First-principles data

amorphous indium-gallium oxide (1:5 In:Ga), Ga atom (bonded to 4 O; to 5 O without the defect; 2.77 Å from the defect) at interstitial H (charge +1; as a hydroxyl; nearest metals Ga at 2.3 Å, Ga at 2.6 Å, Ga at 2.8 Å, Ga at 2.8 Å and Ga at 2.8 Å); LAK on r2SCAN geometries (remark: such values missed their lab check; a learned potential made the glass); ⁷¹Ga quadrupolar coupling constant C_Q: 12.0 MHz
Al3Sc [Pm-3m], randomly placed Ir atoms on Al sites, 2.9 per 100 lattice sites, or 4% of the Al sites; r2SCAN on PBEsol geometries; approximate relative contribution of scandium to the PDOS at E_F: 64 %; approximate relative contribution of aluminum to the PDOS at E_F: 25 %; approximate relative contribution of iridium to the PDOS at E_F: 11 %
carbon-doped polar orthorhombic Hf0.5Zr0.5O2 (space group Pca2_1), C on 3.12% of anion sites, compensating V_O on 3.12% of O sites, stress-free, one quasi-random Hf16Zr16C2O60 cell; LDA (remark: not checked against measurements); average high-frequency dielectric constant ε_∞: 5.63
gaseous AlCl2(NH2), name: amidodichloroaluminium; binary-encounter-Bethe (BEB) theory on G0W0 levels//ωB97X-D3(BJ) (remark: not checked against measurements); electron energy at the peak of the ionisation cross section: 69 eV
trimolybdenum silicide (Mo3Si) [Pm-3n], isolated [110] wire in vacuum, 0.43 nm in diameter,, 7 atoms per repeat, as Mo5Si2, 300 K, current along the wire; PBEsol on rescaled r2SCAN geometries (remark: not checked against measurements; functionals differ widely on its moments); ballistic conductance for a Fermi level shift of -0.2 eV: 0.0372 G₀; ballistic conductance for a Fermi level shift of -0.1 eV: 0.0008 G₀; ballistic conductance for a Fermi level shift of +0.1 eV: 0.0012 G₀; ballistic conductance for a Fermi level shift of +0.2 eV: 0.0541 G₀
amorphous gallium-zinc oxide (2:1 Ga:Zn), O atom (bonded to 1 Ga and 3 Zn at 1.87 to 2.22 Å), defect-free, quenched sample 7; r2SCAN (remark: such values missed their lab check; a learned potential made the glass; the sign means little, as η is near 1); ¹⁷O QCC (C_Q): -2.44 MHz; η (EFG): 0.93
titanium at a Σ5 (001) twist grain boundary in face-centered cubic iridium, substituting for Ir, 2.71 solute atoms per nm²; PBEsol + spin-orbit coupling + Landauer transport (remark: the same calculation in r2SCAN missed its lab check on pure metals' clean boundaries; may not be converged); segregation-induced change in GB specific resistance: 0.151 fΩ m²; specific resistance: 0.763 fΩ m²; mean electron reflectivity: 59.5 %; Landauer conductance per unit area: 0.7796 ×10¹⁵ S/m²
magnesium monoxide (MgO) [Fm-3m], migration of the Fe interstitial, path: the lowest for long-range travel, charge +2; PBEsol (remark: a rival form or path lies close; the supercell may bias an open shell's anisotropy; not checked against measurements); ΔP_min, lowest principal value of the transition-state elastic dipole tensor less the orientational average of the ground-state one (P > 0 for expansion): -3.4 eV; second-largest eigenvalue of the migration dipole tensor P_sad − ⟨P_gs⟩, ground state averaged over its orientations, positive sign for dilation: 2.0 eV; max. principal value of the migration dipole tensor, transition state minus orientational average of the ground state (> 0 for expansion): 4.4 eV
sphalerite zinc telluride, (P_Te–Cl_Te) defect complex, charge 0, Cs symmetry, local vibrational mode: the highest of 9, mainly a stretch of Zn-P; RPBE at r2SCAN's lattice; vibrational wavenumber in the harmonic approximation using a cell with 64 sites and a single k point: 369 cm^-1
(10-10) surface of fluorinated wurtzite-type ZnO, 11.9 F atoms/nm², ligand transfer F* + HCl → Cl* + HF, which hands Cl to a top Zn atom (originally bonded to 4 F and 1 O), 1.34 nm² cell; rev-vdW-DF2//r2SCAN+rVV10 (remark: not checked against measurements; the surface is metastable, as it has a lower form); E(most strongly bound state found) − E(separated reactants): -0.91 eV; reaction energy from the most stable bound state found to the separated products: 0.39 eV
short-circuited MoN(0001)/Al0.86B0.14N(0001)/MoN(0001) capacitor with a wurtzite film and N-terminated electrodes, 8 cation planes thick, ordered alloy with zigzag chains of the rarer cation, NiAs-type MoN strained to fit the film, abrupt single-domain model; r2SCAN+rVV10 (remark: not checked against measurements; the electrode is strained by up to 6.4%; an electrode reconstructed; sensitive to spin); electric field across the film thickness (negative when opposing the polarisation): -8.9 MV/cm
CH3O(ads) → CH3(ads) + O(ads) on the Rh(100) surface; rev-vdW-DF2 (remark: not checked against measurements); ΔE_r (each adsorbed species calculated separately): -0.17 eV
the reaction Mo((CH3)3CN)2(N(CH3)2)2* → Mo((CH3)3CN)(N(CH3)2)2* + (CH3)3CN* on Mo(321) precovered with 3.0 N(CH3)2 per nm², 1.67 nm² cell; optB88-vdW//rev-vdW-DF2 (remark: the same calculation in rev-vdW-DF2 missed its lab check on clean surfaces' barriers; the saddle has no imaginary mode on a rigid slab; any barrier to entering the layer is left out); E_TS − E(gas-phase reactant): 0.76 eV
first intermediate in the aqueous cleavage of the Si-B bond of SiH2(OH)-BH3⁻ (a cluster model of boron-doped silicon) by F⁻ with NH4⁺, 3 further explicit waters, etchant at 1 mol/L, its parts already together, direct path with no adduct; at this point: with the bond whole; B3LYP-D4/C-PCM; r(Si–B_leaving): 2.252 Å
the sublimation Os2(C5Me5)2H4(s) → Os2(C5Me5)2H4(g), molecular crystal, space group P2/c, 2 formula units per primitive cell; r2SCAN+rVV10//rev-vdW-DF2 (remark: the same calculation in rev-vdW-DF2 missed its lab check on differences between like compounds); ΔE_sub (static, no vibrations): 142.5 kJ/mol; sublimation enthalpy ΔH_sub at 298 K: 142.6 kJ/mol
aluminium arsenide (AlAs) [F-43m], under a constant hydrostatic pressure of 4 GPa, in tension along [100], other stresses relaxed, stress and strain counted from the hydrostatic state; r2SCAN (remark: not checked against measurements; approximate; only a few wavevectors were tested); Cauchy stress at the first lattice instability (elastic type): 26.8 GPa; engineering strain at which the crystal first becomes unstable in tension: 25.7 %